Within PBE, TiSiC$_2$ (P3m1) (+1.2% biaxial strain in the (0001) plane) is found to have a static dielectric constant κ of 19.
Within optB86b-vdW, TcO2 (P21/c) is found to have a density of states within about 0.4 eV of the Fermi energy of 0.534 states/eV per atom.
Within LDA (VWN), manganese sulfide (MnS) (P6$_3$/mmc) (remark: doubtful) is found to have a density of states within about 0.2 eV of the Fermi energy of 0.447 states/eV per atom.
Cu2NCl (C2) was studied in r2SCAN (remark: doubtful: it includes the strain energy of another functional's geometry), where its formation energy from the elements equals 0.2 eV per atom.
Sc$_2$CaHfO$_6$ (R$\bar{3}$) (at 3 GPa) was studied in rSCAN, where its m$_h$* (harmonic average over directions) equals 3.057 mₑ.
Within SevenNet-l3i5 (machine-learned potential), chromium nitride (CrN) (I4/mmm) (+2% uniaxial strain along [001], other dimensions held) is found to have an energy difference ΔE with respect to the unstrained lattice of 2.022 meV per atom and a σ$_{uniaxial}$ (tensile > 0) of 3.591 GPa.
Within LDA, PtSTe (P3m1) (remark: doubtful) is found to have an average electron speed at the Fermi level of 4.664 10⁵ m/s.
Within PBEsol, Pb$_2$BiTaO$_6$ (Amm2) is found to have a m$_h$* (harmonic average over directions) of 0.593 mₑ.
Within rVV10, GeSi$_3$C$_3$Sn (P3m1) is found to have a unit cell dimension a of 3.115 Å, a c lattice constant of 13.93 Å, a mass per unit volume of 4.420 g/cm3 and a mean distance to the closest neighbouring atom of 2.026 Å.
Within PBEsol+D3(BJ), Mg$_2$ZnO$_3$ (P$\bar{3}$m1) (-0.5% uniaxial strain along [0001]) is found to have an energy difference ΔE with respect to the unstrained lattice of 0.218 meV per atom and a σ$_{uniaxial}$ (tensile > 0) of -1.522 GPa.
PbBiO$_2$Cl (Cmcm) (-2% biaxial strain in the (100) plane) was studied in PBE, where its energy difference ΔE with respect to the unstrained lattice equals 5.535 meV per atom and its average in-plane normal stress (+ tensile, − compressive) equals -2.216 GPa.
A-type lanthanum oxide was studied in PBE0, where its calculated electronic band gap equals 6.1 eV. Measurements on it find a band gap of 5.7 eV.
Within GW (G0W0 from PBE), ordered Sn$_{0.5}$Ge$_{0.5}$O$_2$ (P2/c) (-3.6% biaxial strain in the (100) plane) is found to have a calculated electronic band gap of 3.9 eV.
Within WC, HfVS$_4$ (P$\bar{6}$m2) (on the lattice of MoVS4) is found to have a density of states within about 0.2 eV of the Fermi energy of 0.566 states/eV per atom.
Within PBE, AgIn (P4mm) (started as P4mm) is found to have a mean atomic volume of 22 Å³/atom.
Within PBEsol, HfMoNi (Imma) (-1.5% biaxial strain in the (001) plane) is found to have a longest center-to-vertex distance in the Mo coordination polyhedron of 2.576 Å and an out-of-plane strain ε$_⊥$ for the (001) orientation of 1.724 %.
Within LDA, tantalum arsenide (TaAs) (I4$_1$md) (-0.75% biaxial strain in the (001) plane) is found to have a lowest q = 0 optical phonon frequency ν$_{opt}$ (minus sign if imaginary) of 128.2 cm^-1.
Mg5Se2Te3 (R3m) was studied in PBE, where its mean atomic volume equals 31 Å³/atom.
Within PBE, In4GaAlN6 (P3m1) (+2% uniaxial strain along [11-20]) is found to have an electron effective mass of 0.07 mₑ.
ordered Si$_{0.5}$Ge$_{0.5}$ (P3m1) (-0.75% biaxial strain in the (0001) plane) was studied in PET-OMAD-S (machine-learned potential), where its energy difference ΔE with respect to the unstrained lattice equals 1.311 meV per atom and its average in-plane normal stress (+ tensile, − compressive) equals -1.330 GPa.
Within rVV10, carbon (C) (Fmmm) (+3% shear strain between [010] and [001]) is found to have a lowest q = 0 optical phonon frequency ν$_{opt}$ (minus sign if imaginary) of 861.6 cm^-1.
An ultrathin sheet of ordered Zr$_{0.5}$Ti$_{0.5}$Te$_2$ (+0.75% biaxial strain in its plane) was studied in PBEsol, where its E$_{vac}$ − E$_F$ equals 4.9 eV.
Within PBE, antiperovskite Fe$_3$AlC is found to have a net magnetic moment μ of 0.6 μB/atom.
An ultrathin sheet of InSbTe$_3$ (-1% uniaxial strain along a shortest lattice vector) was studied in PBE (remark: doubtful: the cells may differ in a second way, such as a distortion that only some of them made, so their differences needn't come from the stated change), where its mean distance to the closest neighbouring atom equals 2.950 Å, its thickness between the outermost atoms equals 7.191 Å, its smallest first-neighbour distance of indium equals 2.877 Å, its longest center-to-vertex distance in the In coordination polyhedron equals 3.753 Å and its in-plane lateral strain equals 2.196 %.